wurtzite AlN co-doped with Li (12.5% of cation sites) and P (12.5% of cation sites) (zero stress, single Al36Li6P6N48 SQS, lowest-energy unconstrained switching path found, 48 f.u. reversed) was studied in r2SCAN+rVV10 (remark: not checked against measurements), where its energy barrier to polarisation reversal, ΔEb equals 45.7 meV per formula unit.
polar orthorhombic (Pca21) ZrO2 with La on 6.25% of the cation sites and compensating vacancies on 1.56% of the O sites (clamped to the polar phase's (001) plane at -1% biaxial strain, in its own lowest orientation, one quasi-random Zr30La2O63 cell) was studied in PBEsol (remark: not checked against measurements), where its shortest edge length of the pseudo-cubic unit cell equals 5.025 angstrom, its intermediate pseudo-cubic cell parameter equals 5.152 angstrom and its longest pseudocubic lattice parameter equals 5.231 angstrom.
S segregated to the coincidence interface between Ru(0001) and TiN(001) (1.01 nm² of interface per solute atom, surface cell ratio 16:11, relative rotation 4.3°, residual TiN strain 3.1% / -0.2%) was studied in RPBE (remark: the same calculation in r2SCAN missed its lab check; an idealized interface, with no sites tried inside the TiN), where its effect of solute on work of separation, per solute atom, Rice-Wang (positive = cohesion-enhancing, negative = embrittling), Ru-side fracture surface carrying the solute equals -2.30 eV.
Within HSE06, La on Zr's site next to Si on Hf's site in HfZrO4 (Pc) (polar orthorhombic phase, Hf and Zr in alternate (001) planes, charge 0, spin 1/2, about C1 symmetry, nucleus: O with 1 Si at 1.70 Å, 2 Zr at 2.27 to 2.41 Å and 1 Hf at 2.71 Å, 2.59 Å from the atom with the most spin) (remark: a lower, rearranged state exists) is found to have a ¹⁷O isotropic hyperfine coupling constant of -3.98 MHz, a ¹⁷O anisotropic HFCC A_aniso (A∥ = A_iso + 2A_aniso) of -3.61 MHz, a ¹⁷O quadrupole coupling constant of -4.09 MHz, an asymmetry parameter of the electric-field-gradient (EFG) tensor of 0.20, a ∫(ρ↑ − ρ↓) dV over the atom's Voronoi cell of 0.018 electrons and an atomic s spin population ρs (PAW sphere) of 0.001 electrons.
A Sn atom (in C6H18N3Sn; bonded to 3 N, and to Ge of the surface) of the adsorbed product of the step Sn(NMe2)4 → Sn(NMe2)3* + NMe2* on bare (100)-oriented germanium surface with asymmetric dimers in a primitive (2×2) pattern (0.78 nm⁻² coverage) was studied in r2SCAN on r2SCAN+rVV10 geometries (remark: the product may have lower forms; less sure, as electrons probably drifted into a level that the hole pulls down), where its final-state Bader charge of Sn, including the core-hole charge equals 1.39 e and its core-hole-induced increase in the adsorbate's Bader electron count (overestimates CT) equals 0.55.
Within rev-vdW-DF2//r2SCAN+rVV10, the reaction N-H* + Ti(NMe2)4 → N-Ti(NMe2)3* + HNMe2 (first ligand exchange) on Si(100)-2×1 slab with one NH2 on every dimer atom on one side of the row and one H on every dimer atom on the other (cell area 1.18 nm²) (remark: not checked against measurements) is found to have a reactant adsorption energy (negative if bound) of -0.66 eV, a reaction energy with reactants and products at infinite separation of -0.50 eV, a reaction energy from isolated reactants to adsorbed products (before desorption) of -0.54 eV and an E_des of the gas-phase product of 0.04 eV.
Within r2SCAN, a complex of substitutional Ge on the Y site and substitutional Ge on the Y site in bixbyite Y2O3 (net charge +2, at the Y lattice position having 6 O atoms 2.25 to 2.33 Å away) is found to have an O Bader charge (one atom, 3.4 Å from the defect center) of -1.43 e, an O Bader charge (one atom, 3.5 Å from the defect center) of -1.40 e, an O Bader charge (one atom, 3.6 Å from the defect center) of -1.41 e, an O Bader charge (one atom, 4.5 Å from the defect center) of -1.43 e, an Y Bader charge (one atom, 4.7 Å from the defect center) of 2.21 e and an Y Bader charge (one atom, 5.4 Å from the defect center) of 2.21 e.
B trapped at a vacancy of N in ZrN (Fm-3m) was studied in RPBE on rescaled r2SCAN geometries (remark: not checked against measurements), where its log10 of the vacancy concentration per host atom required to trap 50% of the B at 100 °C equals -57.8, its log10 of the vacancy concentration per host atom required to trap 50% of the B at 400 °C equals -31.8 and its log10 of the vacancy concentration per host atom required to trap 50% of the B at 800 °C equals -19.7.
Within HSE06, substitutional nitrogen (N_O) near the interface in an amorphous HfO2-on-InGaZn4O7 stack, both layers amorphous (0.8 Å deep in the a-InGaZn4O7 layer measured from interface 2, bonded to 1 Hf, 1 In and 2 Zn) (remark: one site in one model; includes a wider rearrangement of the stack; this method missed its lab check) is found to have an effective electron correlation energy, U_eff, of the defect in charge state 0 of -0.86 eV.
An ordered monolayer of the alkyne C10H18 (R-C≡CH → RCC* + ½ H2, R = octyl) on bare (111)-oriented nickel surface (2-molecule cell, 5.5 molecules/nm²) was studied in rev-vdW-DF2 (remark: this kind of calculation missed its lab check; such tilts were far too large), where its mean tilt angle θ of the tails relative to the surface normal equals 21.5 deg.
Within DD-r2SCAN + one-dimensional multiphonon theory with HSE06 coupling, a complex of substitutional Al on the Si site and a missing C atom in 4H-SiC (hk configuration, C(h) and Si(k) sites, total magnetic moment 1 μ_B for q = 0 and 0 μ_B for q = -1) (remark: the spin is unsure; a lower electronic state was found; such values missed their lab check badly, and real capture can be far faster) is found to have a σn(T = 300 K) for direct multiphonon capture of an electron at a defect of charge 0 of 6.1e-15 cm².
A loss peak (mostly the antisymmetric C-H stretch of CH3 bonded to Si) in the infrared difference spectrum (after less before, reacting groups only, field normal to the surface, 20 cm-1 line width) of the step O-SiMe3* + HfCl4 → O-HfCl3* + SiMe3Cl (earlier: SiMe3(NMe2) binds at O-H and loses NMe2 as HNMe2) on alpha-cristobalite SiO2 (101) surface carrying 4.9 × 10¹⁴ single silanols/cm² (1.6 nm² surface cell) was studied in r2SCAN+rVV10 (remark: such values missed their lab check in r2SCAN+rVV10; the product may have lower forms), where its vibrational frequency in the harmonic approximation equals 3097 cm⁻¹.
Within ωB97X-D3(BJ), gaseous Fe(CO)4(NMe3)⁺ (doublet, cation of: tetracarbonyl(trimethylamine)iron) is found to have a Hirshfeld atomic charge of Fe of 0.06 e, a Hirshfeld q_min(CO ligand) of 0.12 e, a max. signed Hirshfeld charge on one CO ligand of 0.15 e, a Hirshfeld charge of the N(CH3)3 ligand of 0.40 e, a Hirshfeld atomic spin population of iron of 0.91 and a lowest integrated Hirshfeld spin density on a single carbonyl ligand of 0.00.
Within HSE06 on r2SCAN+rVV10 geometries, In-doped polar orthorhombic HfO2 (Pca2₁) with In on 6.25% of cation sites and charge-compensating vacancies on 1.56% of O sites (uniform switching through the tetragonal structure, (001) film, ε_biax = +2%, one quasirandom Hf30In2O63 cell) (remark: not checked against measurements; the path passes a structure below both polar states; the tetragonal structure is no minimum here, so the path may pass by others) is found to have an energy barrier to polarisation reversal, ΔEb of 51.5 meV per formula unit.
Within RPBE, Ag (Fm-3m) (under [211] uniaxial tensile stress) (remark: the same calculation in r2SCAN missed its lab check; in r2SCAN an instability sets in before the peak) is found to have an ideal tensile strength σ_ideal at the first Cauchy stress maximum of 5.40 GPa.
Within B3LYP-D4/C-PCM with no outer waters, aqueous [As(C2H3O2)2(OH)] (trigonal pyramidal, singlet, ligand bound by 2 carboxyl O; ligand, in any protonation state: acetate) is found to have a max. harmonic vib. freq. of 3746 cm⁻¹.
a parallel bilayer of GaSe-type InS on SnSe2 in AbC CaaC stacking (sites lettered from the bottom, anions in capitals, strained to a common lattice) was studied in LDA (remark: not checked against measurements), where its energy relative to AbC AbbA stacking equals 82.78 meV per unit cell, its vertical distance between the nearest atomic planes of adjacent layers equals 3.653 angstrom and its electrostatic potential step Δφ across the slab (vacuum above minus below) equals 10.5 mV.
Within CCSD(T) with measured sublimation enthalpies, the reaction Ru(acac)2(CO)2(g) + 5 O2(g) → Ru(s) + 4 CO2(g) + 8 CO(g) + 7 H2(g) (acac: acetylacetonate) is found to have an enthalpy change of the reaction at 298 K of -14.20 eV.
As on O's site in rhombohedral YOF (R-3m) was studied in HSE06 (remark: an unsure finite-size correction; the carriers may be the host's own; a charge may not be stable; the host's gap may be too narrow; not checked against measurements), where its trap level Et − Ev (+7/+5) equals 1.15 eV and its trap depth Ec − Et (+7/+5) equals 5.48 eV.
Within r2SCAN+rVV10//rev-vdW-DF2, the bond scission of adsorbed COOH that gives COH* and O* on iridium (100) (remark: the same calculation in rev-vdW-DF2 missed its lab check) is found to have a forward activation barrier from the adsorbed reactant of 0.86 eV.
Within r2SCAN+rVV10, TiO2-terminated tetragonal SrTiO3 (001), originally clean, after adsorbing 9.9 HF per square nanometre (1.21 nm² supercell) (remark: a rebuilt layer, which a real surface needn't reach; from a provisional projection) is found to have a mean F-Ti ICOHP for added fluorine bonded to 1 Ti of -4.94 eV and an ICOBI_avg (F–Ti) for added F with 1 F–Ti bonds of 0.66.
Hf on Si's site next to a vacancy of N in β-Si3N4 (P63/m) (on the N site with 3 Si neighbours at a mean 1.73 Å, net spin 0 μB at charge +1 and 1 μB at charge 0) was studied in HISS (remark: such values missed their lab check), where its reorganization energy in charge state +1, from the optimized geometry of charge state 0 equals 0.92 eV, its Huang–Rhys S of the final charge state +1 after a vertical transition at the geometry of charge state 0 equals 23, its effective phonon energy at charge +1, +1/0 configuration coordinate equals 34 meV, its reorganization energy in charge state 0, from the optimized geometry of charge state +1 equals 0.97 eV, its Huang–Rhys S of the final charge state 0 after a vertical transition at the geometry of charge state +1 equals 23 and its effective phonon energy at charge 0, +1/0 configuration coordinate equals 36 meV.
[Co(C6H4O7)(H2O)3]− in water (octahedral, singlet, ligand bound by 1 alcohol O and 2 carboxyl O; ligand, in any protonation state: citrate) was studied in ωB97M-V/SMD//B3LYP-D4 with 12 explicit outer waters, where its total charge on the outer waters from IAO population analysis equals -0.15 e.
Within HISS, a regular Ge-Ge bond with added H and F near the interface of GeO2 on Ge(001) (1.1 angstroms inside the germanium from interface 1) (remark: one site in one model; shallow levels aren't counted) is found to have a thermodynamically stable charge state across the entire band gap of Ge of 0.00 e.
A surface O atom (bonded to H and 2 Zr, and to Hf of the adsorbate; 0.2 Å below the adsorbate-free surface's top heavy atom) beside the adsorbed product of the step O-H* + O-HfCl3* → (O)2HfCl2* + HCl (earlier: HfCl4 binds at O-H and loses Cl as HCl) on hydroxylated monoclinic ZrO2 (-111) facet with 4.5 μ-OH groups per nm² (0.75 nm⁻² coverage) was studied in HSE06 ΔSCF on r2SCAN+rVV10 geometries (remark: its lab check passed, but had no case like this; the product may have lower forms), where its O 1s binding energy (referenced to the vacuum level of the adsorbate-free surface, calibrated to one measured line) equals 536.09 eV and its O 1s binding energy shift relative to the substrate peak equals 1.46 eV.
Within HSE06 on r2SCAN geometries, interstitial Cu at the perfect screw dislocation in GaAs (F-43m) (Burgers vector 1/2⟨110⟩, line along ⟨110⟩, core structure: glide set, reconstructed with a double period, one defect per 16.0 Å of line) (remark: not checked against measurements) is found to have a lowest-formation-energy charge state in the dislocation core, EF at midgap of 1 e, a most stable charge state in the bulk with the Fermi level at mid-gap of 1 e and a charge transition level ε(+1/-1) at the dislocation core, relative to the bulk VBM of 0.72 eV.
Ti-for-Mo substitution at the CSL interface of tetragonal MoSi2(110) and TiN(111) (N-terminated) (0.71 nm² of interface per solute atom, surface cell ratio 4:9, relative rotation 0.1°, residual TiN strain 0.9% / 0.6%) was studied in r2SCAN (remark: not checked against measurements; an idealized interface, with no sites tried inside the TiN; a lower, rearranged form isn't counted; the fracture surfaces are metastable), where its substitutional-solute segregation energy to the MoSi2 fracture surface from bulk MoSi2 (negative for favorable segregation) equals -1.65 eV.
A complex of substitutional Be on the Ga site and an interstitial Li atom in monoclinic Ga2O3 (+1 charge state, spin-1/2, at the Ga site with 4 O neighbors at an average distance of 1.84 Å, near-Cs symmetry) was studied in r2SCAN on HSE06 geometries, where its combined contribution of all beryllium atoms to the net spin magnetisation equals 0.00 electrons, its combined contribution of all gallium atoms to the net spin magnetisation equals -0.02 electrons, its combined contribution of all lithium atoms to the net spin magnetisation equals 0.00 electrons and its combined contribution of all oxygen atoms to the net spin magnetisation equals 1.03 electrons.
A complex of substitutional Cl on the S site and substitutional Ti on the Mo site in 2H-MoS2 (2H polytype, at the measured lattice, charge -1, atom: Cl with 1 Ti at 2.47 Å, 2 Mo at 2.47 Å and 2 S at 3.12 to 3.18 Å, part of the defect) was studied in r2SCAN ΔSCF (remark: such values missed their lab check, which had only other elements), where its Cl 2p core-level binding energy shift relative to substitutional Cl on the S site in charge state +1 equals -1.13 eV, its initial-state component of the Cl 2p XPS chemical shift, referenced to chlorine substituting for sulfur in the +1 charge state equals -1.24 eV and its final-state relaxation contribution to the Cl 2p BE shift (reference: Cl on the S sublattice at charge +1) equals 0.11 eV.
Substitutional Zn on the Mo site in hexagonal MoTe2 (optimal growth conditions for doping, Zn at -1.07 eV and Mo at -0.92 eV on a chemical-potential scale where the pure elements are 0) was studied in r2SCAN+rVV10 with HSE06 band edges (remark: not converged with the cell's size; not checked against measurements), where its ΔEf(q = 0) with the Fermi energy at the VBM equals 3.17 eV and its defect formation energy at mid-gap equals 3.17 eV.
MoO2I2* → MoOI2* + O* on Mo(110) precovered with 10.7 O/nm² (supercell area of 1.12 nm²) was studied in harmonic transition-state theory on rev-vdW-DF2 (remark: this method missed its lab check on clean surfaces' barriers; the layer rearranges into a higher form than its reference, and a lower one may exist; it may split as it lands; the layer has a lower arrangement that the search missed; the barrier may be far too high, as the path may not begin at the reactant's lowest pose), where its log10(k1/s⁻¹), forward step, T = 200 °C equals 5.8, its log10(k1/s⁻¹), forward step, T = 300 °C equals 7.0 and its log10(k1/s⁻¹), forward step, T = 400 °C equals 7.8.
Within r2SCAN ΔSCF on r2SCAN+rVV10 geometries, a surface Hf atom (bonded to 6 O, and to N of the adsorbate; 0.9 Å below the adsorbate-free surface's top heavy atom) beside the adsorbed product of the step O-H* + O-Hf(NMe2)3* → (O)2Hf(NMe2)2* + HNMe2 (earlier: Hf(NMe2)4 binds at O-H and loses NMe2 as HNMe2) on hydroxylated monoclinic HfO2 (001) facet with 7.6 μ-OH groups per nm² (0.95 nm⁻² coverage) (remark: its lab check passed, but had no case like this; its calibration, in a metal, may not carry over; the product may have lower forms; less sure for a transition metal in a compound) is found to have a Hf 4f7/2 binding energy (referenced to the vacuum level of the adsorbate-free surface, calibrated to one measured line) of 21.34 eV.